DFT results

Q: What does PBE0-D3(BJ)/SMD//B3LYP-D4 give for the aqueous cleavage of the Ge-Ge bond of GeH2(GeH3)-GeH3 (a cluster model of germanium) by water (helped by F⁻) (reactants plus 3 explicit H2O, etchant conc. 1 M, direct non-adduct route) (remark: this method missed its lab check; ωB97M-V's barriers for Ge and SiGe are far above those from measured etch rates)?
A: The Gibbs energy barrier at 25 °C (largest rise from the reactants or any minimum reached first) is 149.2 kJ/mol and the log10 of the Eyring rate per bond in s⁻¹ (25 °C, 1 mol/L of etchant) is -13.3.

Q: What does ωB97M-V//PBE0-D3(BJ) give for the gas-phase reaction ZrF3 → ZrF2 + F (remark: not checked against measurements; a ground state's spin is unsure)?
A: The reaction enthalpy at 298 K is 673.8 kJ/mol.

Q: What does a mean-field microkinetic model on r2SCAN+rVV10//rev-vdW-DF2 (worse than guessing on published processes) give for the CpMo(CO)3H/purge/N2O/purge recipe for thermal ALD of Mo on Mo(110) (doses: 10 Pa for 2 s then 100 Pa for 10 s, with 5 s purges) (remark: this model missed its lab check; the model has no sink for the precursor's carbon, so any that stays limits growth; saturation is unsure, as dense layers rebuild the surface; self-limited growth, with solid MoO2 favoured)?
A: The net Mo growth per cycle (300 °C) is 4.7 atoms/nm² and the net Mo growth per cycle (400 °C) is 4.9 atoms/nm².

Q: What does detailed balance with unit sticking on RPBE//rev-vdW-DF2 give for adsorbed SiO on Si-terminated C54-TiSi2(111) (remark: the same calculation in rev-vdW-DF2 missed its lab check on binding energies)?
A: The log10 of the desorption rate constant in s⁻¹ (200 °C) is -0.9, the log10 of the desorption rate constant in s⁻¹ (300 °C) is 2.1 and the log10 of the desorption rate constant in s⁻¹ (400 °C) is 4.2.

Q: What does r2SCAN-D4//ωB97X-D3(BJ) give for the gas-phase dissociative electron attachment e⁻ + MgH(NHMe) → MgH + NHMe⁻ (remark: not checked against measurements)?
A: The thermochemical threshold energy at 0 K is 2.66 eV.

Q: What does r2SCAN+rVV10 give for an unsupported (100) thin film of β-phase (C2/m) Ga2O3 with a thickness of 6 cation layers (2×1 slab with HF adsorbed on both sides, 2 per 35 Å² on each, indexed to a 12.2 × 3.0 × 5.8 Å cell) (remark: not checked against measurements)?
A: The effective coordination number in cation layer 1 (counted from the surface, mean of both faces) is 4.6, the effective coordination number in cation layer 2 (counted from the surface, mean of both faces) is 4.9 and the effective coordination number in cation layer 3 (counted from the surface, mean of both faces) is 4.9.

Q: What does optB88-vdW//r2SCAN+rVV10 give for MoO2Cl2 adsorbed on a full inhibitor layer of (dimethylamino)trimethylsilane (bound by SiMe3(NMe2) + H* → SiC3H9* + C2H7N; 2.5 per nm²), less one molecule per cell, on (101) face of α-cristobalite (SiO2) bearing 4.9 single silanol groups per square nanometer (1.63 nm² of surface per supercell) (remark: not checked against measurements)?
A: The molecular adsorption energy (negative if bound) is -0.81 eV.

Q: What does transition-state theory on optB88-vdW//r2SCAN+rVV10 give for the reaction [C6H6N]* + Mo(PhEt)2 → [C6H6N]Mo(PhEt)* + PhEt (Mo(PhEt)2 = bis(ethylbenzene)molybdenum) at a full inhibitor layer of aniline (bound by aniline + OH* → C6H6N* + H2O; 4.5 per nm²), less one molecule per cell, on amorphous Al2O3 surface bearing 7.2 OH groups per nm² (1.11 nm² supercell, gas pressure 10 Pa) (remark: not checked against measurements; from a constrained structure, not a true saddle; one patch of a glass that a learned potential made; the constraint may raise the top; the slab has a lower form; with estimated vibrations)?
A: The Arrhenius activation energy of the reaction from the adsorbed state (250 °C) is 3.73 eV, the log10 of the rate constant of the reaction from the adsorbed state in s⁻¹ (250 °C) is -23.7 and the log10 of the reaction probability per collision (250 °C) is -32.0.

Q: What does PBEsol give for anatase TiO2 with 1 Ba for Ti and 1 O vacancy in 12 formula units (lowest arrangement found, stress-free) (remark: the same calculation in r2SCAN+rVV10 missed its lab check; the rutile cell is probably only metastable; the rutile cell is partly reconstructed; the rutile cell can't hold a distortion that may lower it; the anatase cell is partly reconstructed; these methods wrongly put other TiO2 phases below rutile)?
A: The energy relative to the rutile phase is -162.3 meV per formula unit.

Task: estimate the r2SCAN result for Ge incorporated on the Ga sublattice in ordered Ga0.125Al0.875N in #8 (chemically ordered alloy).
Answer: unpaired electrons (charge +1) 0.0, unpaired electrons (charge 0) 1 and unpaired electrons (charge -1) 0.0

Task: estimate the HSE06 result for O-site N in amorphous Ga-Zn mixed oxide ([Ga]:[Zn] = 5:1) (at an O site with original Ga–O bond lengths of 1.82, 1.84 and 1.95 Å, E_F at the CBM, referenced to ½N2 and ½O2) (remark: a learned potential made the glass; not checked against measurements, and a related check on crystals missed; one site in one model; may include the glass's own relaxation).
Answer: formation energy (charge -1) 3.37 eV

Q: What does r2SCAN give for an O atom (bonded to 2 Ga and 1 Zn; 2.92 Å from the defect) at an O vacancy (charge +2; the missing O was bonded to 2 In and 2 Zn; nearest metals Zn at 1.9 Å, In at 2.2 Å, In at 2.3 Å, Zn at 2.6 Å and Ga at 3.2 Å) in amorphous mixed oxide of indium, gallium and zinc in the atomic proportions 5:1:6 (remark: such values missed their lab check; a learned potential made the glass)?
A: The quadrupole coupling C_Q of ¹⁷O is 5.83 MHz and the field-gradient asymmetry η is 0.10.

Task: estimate the LDA result for wurtzite AlN doped with 33.3% Cr on the cation sites (zero pressure, single Al32Cr16N48 SQS realization, lowest switching path found with all atoms free to move independently, 48 f.u.) (remark: not checked against measurements; a structure has almost no gap, so the k-mesh may be too coarse; the saddle is unconfirmed; an electronic state is unsure).
Answer: switching barrier 78.1 meV per formula unit

Task: estimate the r2SCAN+rVV10 result for a lone Ru ad-atom on Pt(100) (remark: this method missed its lab check on barriers).
Answer: hopping diffusion barrier in the easiest direction 1.288 eV and barrier for exchange with a surface atom 0.398 eV

Task: estimate the DD-RSH-CAM result for vanadium incorporated on the Si sublattice in 3C-carborundum in #216.
Answer: distance from the V atom to its nearest neighbour, C (charge +1) 1.90 Å, displacement of the V atom from the lattice site (charge +1) 0.00 Å, distance from the V atom to its nearest neighbour, C (charge 0) 1.96 Å, displacement of the V atom from the lattice site (charge 0) 0.00 Å, distance from the V atom to its nearest neighbour, C (charge -1) 2.02 Å and displacement of the V atom from the lattice site (charge -1) 0.00 Å

Task: estimate the scalar-relativistic PBE0 result for an isolated system of one neutral silver atom and one neutral mercury atom (state: lowest found, energy reference: free atoms) (remark: not checked against measurements).
Answer: interaction energy (0.9 Å apart) 485.9 eV, interaction energy (1 Å apart) 310.5 eV, interaction energy (1.1 Å apart) 202.0 eV, interaction energy (1.2 Å apart) 132.8 eV, interaction energy (1.3 Å apart) 88.24 eV and interaction energy (1.4 Å apart) 58.61 eV